When the vapor-phase conversion of PtCl₂(CO)₂ and SiH₂I₂ into PtClI(CO)₂ and SiH₂ClI by exchange of ligands is calculated with PBE0-D3(BJ)//ωB97X-D3(BJ) (remark: not checked against measurements), the enthalpy of reaction at 298 K is -48.8 kJ/mol.
We ran PBE0-D3(BJ)//ωB97X-D3(BJ) on vapor-phase Mo(PF₃)₃ splitting into neutral Mo(PF₃)₂ and PF₃ fragments (remark: not checked against measurements; a ground state's spin is unsure) and found that its bond dissociation energy at 0 K is 2.72 eV.
When the gas-phase dipolar dissociation e⁻ + Mo(CF₃)Cl₅ → MoCl₅⁻ + CF₃⁺ + e⁻ is calculated with ωB97M-V//ωB97X-D3(BJ) (remark: not checked against measurements; far from the other functionals), the Eth (thermochemical, 0 K) is 4.80 eV.
When an O atom (neighbours Ga at 1.84 Å (which has 4 O), Ga at 1.89 Å (4 O), In at 2.20 Å (5 O); 2.44 Å from the defect) at an O vacancy (charge +2; the missing O was bonded to 3 Ga; nearest metals Ga at 2.1 Å, Ga at 2.6 Å, Ga at 2.7 Å, Ga at 3.1 Å and Ga at 3.4 Å) in amorphous In-Ga oxide (In:Ga = 1:5) is calculated with r2SCAN ΔSCF (remark: not checked against measurements; a learned potential made the glass; includes a lasting rearrangement of the glass; without the cell's charged background, about 0.2 eV higher per unit of positive charge), the O 1s binding energy relative to the average for oxygen in the defect-free film is 0.35 eV.
When polar orthorhombic (Pca21) HfO2 with Ca on 3.12% of the cation sites and compensating vacancies on 1.56% of the O sites ((111) film at -1% biaxial strain, one quasi-random Hf31CaO63 cell, uniform polarization reversal with the polar and spacer layers swapping roles) is calculated with PBEsol (remark: the same calculation in r2SCAN+rVV10 missed its lab check; real films switch at far lower fields), the Ec,int from the path's maximum slope, forward direction is 13.7 MV/cm and the backward-switching intrinsic Ec, from the steepest gradient of the energy–polarization path is 12.0 MV/cm.
We ran r2SCAN+rVV10 on a free-standing (001) film of 6 cation layers cut from polar orthorhombic (Pca21) ZrO2 (polar axis c, with 1 × (O replaced by 2 Cl) on each face per 27 Å² cell, faces named by its polarization as cut) (remark: not checked against measurements; the film left that phase as it relaxed, and what it became depends on the search; the k-mesh can miss a band edge) and found that its ionization energy (IE) of the surface toward which the polarization points is 7.80 eV, its ionisation potential at the negatively polarised face is 7.81 eV, its P+ surface electron affinity is 4.56 eV, its E_vac − E_CBM at the negative polar face is 4.56 eV and its calculated energy gap (counting any surface states) is 3.2 eV.
We ran r2SCAN+rVV10//rev-vdW-DF2 on the cyclo[C(CH₂CH₃)(SiI₂)CHCHCHCH](ad) → C2H5C5H4(ad) + SiI₂(ad) step on the mixed Ru/Si termination of CsCl-type RuSi(110) (remark: the same calculation in rev-vdW-DF2 missed its lab check) and found that its transition-state energy relative to the adsorbed reactant is 1.28 eV.
When the reaction MoCp(CO)(NO)* → MoCp(CO)* + NO* on Mo(110) is calculated with RPBE//rev-vdW-DF2 (remark: this method puts whole depositions too far uphill; close to its periodic image, so may depend on the cell's size), the ΔE of reaction with adsorbates at infinite separation is 0.91 eV.
We ran scalar-relativistic LDA on an isolated pair of neutral Cl and Hf atoms (lowest electronic state found, relative to the separate atoms) (remark: not checked against measurements) and found that its pair potential V(r) at r = 0.3 Å is 7145.1 eV, its pair potential V(r) at r = 0.35 Å is 4766.7 eV, its pair potential V(r) at r = 0.4 Å is 3297.4 eV, its pair potential V(r) at r = 0.45 Å is 2322.9 eV, its pair potential V(r) at r = 0.5 Å is 1659.3 eV and its pair potential V(r) at r = 0.6 Å is 900.3 eV.
We ran rev-vdW-DF2 on acetone adsorbed on bare C54-TiSi2(001) (coverage 0.64 per nm², intact) (remark: not checked against measurements; the thin slab distorts; the surface is metastable, as it has a lower form) and found that its adsorption energy E_ads (negative = exothermic) is -2.07 eV.
We ran harmonic transition-state theory on RPBE//rev-vdW-DF2 on the bond-breaking step that turns adsorbed CH₃Br into adsorbed CH₃ plus bromine adatom on N/Ti-terminated TiN(100) (remark: the reactant is unbound in this method, so this means little) and found that its log10 of the forward rate constant in s⁻¹ at 200 °C is 10.2, its log10 of the forward rate constant in s⁻¹ at 300 °C is 10.8 and its log10 of the forward rate constant in s⁻¹ at 400 °C is 11.2.
We ran r2SCAN + Boltzmann transport with a constant mean free path on gamma''-NbNi₃ (space group No. 139) (r2SCAN structure) (remark: this method missed its lab check) and found that its low-field Hall coefficient R0 for H ∥ a at T = 295 K is 1.05 ×10⁻¹⁰ m³/C, its RH (ordinary, B → 0, B ∥ c, T = 295 K, negative if electron-like) is 0.659 ×10⁻¹⁰ m³/C and its orientation-averaged normal Hall coefficient at 295 K (low field, negative for n-type conduction) is 0.919 ×10⁻¹⁰ m³/C.
When Zr incorporated on the Ti sublattice in anatase O₂Ti is calculated with HSE06 (remark: this charge state isn't settled), the r_min(Zr–O), charge state q = +2 is 1.97 Å, the off-center distance of the Zr dopant, charge state +2 is 0.07 Å, the r_min(Zr–O), charge state q = 0 is 2.03 Å and the off-center distance of the Zr dopant, charge state 0 is 0.00 Å.
We ran RPBE//rev-vdW-DF2 on SiBrI(ads) on the mixed Sc–Si termination of ScSi(010) (unit cell edges c < a < b) (remark: the same calculation in rev-vdW-DF2 missed its lab check; some starts fell apart, so it may be short-lived) and found that its E_form using HBr, SiH₄, HI and H₂ gases as references is -2.57 eV.
We ran r2SCAN with semicore states on an O atom (bonded to 1 In and 3 Zn at 1.93 to 2.14 Å) in amorphous In-Zn-O with In:Zn = 1:2 (defect-free, quenched sample 2) (remark: such values missed their lab check; a learned potential made the glass) and found that its ¹⁷O quadrupolar coupling constant C_Q is 3.02 MHz.
When the vacancy-vacancy pair (V_O–V_Zn) in GaInO₄Zn (space group No. 10) (Ga and Zn ordered in rows, charge 0, on the O site with 2 Ga at 1.88 to 2.15 Å and 2 Zn at 1.97 Å) is calculated with r2SCAN (remark: such values missed their lab check), the initial-state ΔEB(O 1s) w.r.t. perfect crystal (one atom at r = 3.1 Å from defect center, higher-valued of 2 site types at this r) is 0.82 eV, the O 1s binding energy shift relative to defect-free bulk in the initial-state approximation (single atom 3.3 Å from the defect centre) is 0.28 eV, the O 1s binding energy shift from the defect-free crystal in the initial-state approximation, for one atom 4.2 Å from the defect centre (lower value of 2 site types at this distance) is 0.29 eV and the initial-state ΔEB(O 1s) w.r.t. perfect crystal (one atom at r = 4.2 Å from defect center, higher-valued of 2 site types at this r) is 0.36 eV.
When the reaction AlH(CH3)2F* + IrF5* → Ir(CH3)F5* + AlH(CH3)F* on Al/Ir-terminated IrAl(110) is calculated with RPBE//rev-vdW-DF2 (remark: this method puts whole depositions too far uphill; a bond is so stretched that an adsorbate may be little more than its pieces), the ΔE of reaction with adsorbates at infinite separation is 0.38 eV.
When Al-doped polar orthorhombic Hf₀.₅Zr₀.₅O₂ (Pca2₁) with Al on 6.25% of cation sites and charge-compensating vacancies on 1.56% of O sites ((001) film at -2% biaxial strain, one quasi-random Hf15Zr15Al2O63 cell, single domain, axis 1 the long one and 3 along the polarization as counted from fluorite) is calculated with PBEsol (remark: not checked against measurements), the C44 is 71 GPa, the C55 is 75 GPa and the C66 is 119 GPa.
We ran PW6B95-D3(BJ)//ωB97X-D3(BJ) on the reactant complex of the gas-phase reaction HfCpCl3 + Si(OH)(CH3)(OSiH3)2 → Hf(OSi(CH3)(OSiH3)2)Cl3 + CpH (singlet; second reactant: a molecular model of a silanol beside a methyl; surface modeled: a low-k organosilicate) (remark: not checked against measurements) and found that its enthalpy relative to the separated reactants at 298 K is -67.3 kJ/mol.
When interstitially incorporated La in amorphous TaN (relaxed from the largest voids, mean over sites) is calculated with PBEsol on r2SCAN geometries (remark: not checked against measurements; a learned potential made the glass), the solution energy referenced to bulk La is -0.71 eV.
When tetrakis(ethylmethylamido)hafnium adsorbed on a full inhibitor layer of butylphosphonic acid (bound by BuPO3H2 + OH* → PC4H10O3* + H2O; 3.4 per nm²) on amorphous SiO₂ surface with an OH density of 4.1 nm⁻² (1.45 nm² cell, gas at 10 Pa) is calculated with transition-state theory on r2SCAN+rVV10 (remark: not checked against measurements; one patch of a glass that a learned potential made; the slab has a lower form; with estimated vibrations), the log10 of the equilibrium fractional coverage by the intact molecule at 250 °C, ignoring reactions is -8.2.
We ran r2SCAN on Ta at the coincidence interface of Cu(111) with Ti-terminated TiN(111) (most stable site, one solute atom per 0.66 nm², matched at 4:3 surface cells, rotated by 30°, TiN strained by -2.4% and -2.4%) (remark: an idealized interface, with no sites tried inside the TiN) and found that its shortest Ta-Cu distance from the solute is 2.52 Å, its shortest Ta-Ti distance from the solute is 2.56 Å, its q_Bader of the Ta solute is 0.63 e, its Hirshfeld magnetic moment of the Ta solute is 0.00 μ_B and its tantalum solute atomic volume from Voronoi analysis is 13.4 Å³.
We ran transition-state theory on HSE06-D3(BJ)//r2SCAN+rVV10 on the reaction GeH4(g) → GeH3* + H* (dissociative adsorption; GeH3 goes to the Ge atom and H to the Si atom) at neighbouring atoms of two dimers in one row (bare Si and bare Ge) on bare Si(001)-2×1 surface (2.36 nm² cell) (remark: r2SCAN+rVV10 missed its lab check on barriers; a state with two lone dangling bonds may have a lower, spin-polarized form) and found that its log₁₀ of the rate of crossing the barrier from the gas, per free site, in s⁻¹, at p = 1 Torr and T = 400 °C is 2.2, its log₁₀ of the rate of crossing the barrier from the gas, per free site, in s⁻¹, at p = 1 Torr and T = 600 °C is 2.4, its log₁₀ of the rate of crossing the barrier from the gas, per free site, in s⁻¹, at p = 1 Torr and T = 800 °C is 2.6, its log₁₀ of the rate of crossing the barrier from the gas, per free site, in s⁻¹, at p = 1 Torr and T = 1000 °C is 2.7, its common logarithm of the rate constant in s⁻¹ for the adsorbed reactant to cross the barrier at 400 °C is 8.0 and its common logarithm of the rate constant in s⁻¹ for the adsorbed reactant to cross the barrier at 600 °C is 9.0.
When the aqueous cleavage of the Si-Si bond of SiH(SiH3)(OH)-SiH3 (a cluster model of silicon) by HF2⁻ (3 further explicit waters, etchant at 1 mol/L, associative path) is calculated with r2SCAN-D4/SMD//B3LYP-D4 (remark: this method missed its lab check), the Gibbs free energy barrier at 25 °C (largest rise from the reactants or any preceding minimum) is 59.3 kJ/mol and the log10 k (Eyring, per bond, k in s⁻¹, 25 °C, 1 M etchant) is 2.4.